Computed values

trigonal PtSSe in P-3m1, point defect Cl_S, 1 out of 8 by MACE-MPA-0 (machine-learned potential) (remark: doubtful: it includes the strain energy of another functional's geometry) => substitution energy 0.05 eV
CdHgSSe in P3m1, Sb substituting for Se, 1 in 9 by PBEsol => substitution energy 1.96 eV
NbWS4 (niobium tungsten sulfide), point defect Ta_Nb in a sheet, 1 out of 6 by r2SCAN+SOC (remark: doubtful: it includes the strain energy of another functional's geometry) => substitution energy 0.03 eV
monoclinic HfZr5N6 (hafnium zirconium nitride) in P2/m, point defect C_N (site 2 of 4), 1 out of 12 by MACE-MPA-0 (machine-learned potential) => substitution energy 1.23 eV
trigonal Te in P3121, point defect I_Te, 1 out of 27 by PBE+D3(BJ) => substitution energy 0.00 eV
SrIn2As2 in P63/mmc, Si substituting for As, 1 in 12 by r2SCAN (remark: doubtful) => substitution energy 1.76 eV
trigonal SnSi4C5 in P3m1, point defect Ge_Si (site 4 of 4), 1 out of 16 by PBEsol => substitution energy 1.16 eV
Hf2TiCN2 in P3m1, F substituting for C, 1 in 4 by r2SCAN (remark: doubtful) => substitution energy -1.27 eV
cubic Nb-Co-Sn-Pb compound Nb4Co4Sn3Pb in P-43m, point defect As_Sn, 1 out of 6 by PBEsol => substitution energy 0.01 eV
monoclinic Ge3SiO8 in C2, point defect Sb_Ge (site 2 of 2), 1 out of 6 by PET-OMat-S (machine-learned potential) => substitution energy 2.18 eV
tetragonal CdIn2O4 (cadmium indium oxide) in I41/amd, point defect Zr_In, 1 out of 8 by PBE => substitution energy -4.43 eV
hexagonal Sn3Si3N8 in P-6, point defect In_Si, 1 out of 6 by PBEsol => substitution energy 4.58 eV
orthorhombic Si2N2O in Cmc21, point defect Se_N, 1 out of 12 by MACE-MPA-0+D3(BJ) (machine-learned potential) => substitution energy 4.50 eV
orthorhombic Nb-Al compound Nb3Al5 in Pmmm, point defect Hg_Al (site 1 of 4), 1 out of 20 by SevenNet-l3i5 (machine-learned potential) => substitution energy 0.97 eV
tetragonal LiFeP (lithium iron phosphide) in P4/nmm, point defect Ni_Fe, 1 out of 8 by PET-OMat-S (machine-learned potential) => substitution energy -0.15 eV
trigonal GeSSe in P3m1, point defect Ta_Ge, 1 out of 9 by r2SCAN+D3(BJ) => substitution energy -2.39 eV
monoclinic SiO2 in C2, point defect F_O (site 3 of 5), 1 out of 16 by SevenNet-l3i5 (machine-learned potential) => substitution energy 2.22 eV
orthorhombic Ti2SeS in Pmm2, point defect P_S, +1.2% biaxial strain in the (010) plane ({11-20} of the parent hexagonal lattice), 1 in 8 substituted by PET-OMat-S (machine-learned potential) => substitution energy 0.54 eV
cubic BaZrO3 in Pm-3m, point defect Ca_Ba, 1 out of 7 by LDA => substitution energy 0.71 eV
hexagonal In2TeSe in P63mc, point defect Pb_In (next to 1 In and 3 Te), 1 out of 16 by rev-vdW-DF2 => substitution energy 0.86 eV
rhombohedral GaAl4As5 (gallium aluminum arsenide) in R3m, point defect S_As (site 2 of 5), 1 out of 15 by PET-OMat-S (machine-learned potential) => substitution energy -0.22 eV
trigonal HfSnS2Se2 in P3m1, point defect Fe_Sn, 1 out of 4 by rev-vdW-DF2 => substitution energy 0.49 eV
trigonal Si2GeSn in P3m1, point defect Ga_Si (next to 1 Si and 3 Sn), 1 out of 18 by r2SCAN (remark: doubtful: it includes the strain energy of another functional's geometry) => substitution energy 0.03 eV
cubic Mn-Fe-Ni compound MnFeNi6 in Fm-3m, point defect Zn_Mn, 1 out of 4 by PBEsol => substitution energy -0.19 eV
trigonal NbSi3C4 in P3m1, vanadium dopant on a Nb site, 1 out of 4 by r2SCAN+rVV10 (remark: doubtful: it includes the strain energy of another functional's geometry) => substitution energy -0.96 eV
Al3InSb4 in P-43m, As substituting for Sb, 1 in 16 by revPBE (remark: doubtful: it includes the strain energy of another functional's geometry) => substitution energy -0.36 eV
orthorhombic HfTi3CN in Amm2, point defect W_Hf, 1 out of 4 by PET-OMat-S (machine-learned potential) => substitution energy 0.39 eV
MnNiP in P-62m, C substituting for P (next to 6 Mn and 3 Ni), 1 in 9 by PBEsol => substitution energy 2.85 eV
MoSiC2 in P3m1, B substituting for Si (site 2 of 2), 1 in 8 by r2SCAN => substitution energy 2.08 eV
trigonal CdZnS2 (cadmium zinc sulfide) in P3m1, point defect Se_S (next to 1 Cd and 3 Zn), 1 out of 18 by LDA (remark: doubtful: it includes the strain energy of another functional's geometry) => substitution energy 0.35 eV
rhombohedral TiTa2NbC4 (titanium tantalum niobium carbide) in R3m, point defect Ag_Ti, 1 out of 4 by PBE => substitution energy 7.23 eV
ZrTiSe4 (zirconium titanium selenide), point defect Cl_Se (next to 2 Ti and 1 Zr) in a sheet, 1 out of 24 by r2SCAN => substitution energy -0.99 eV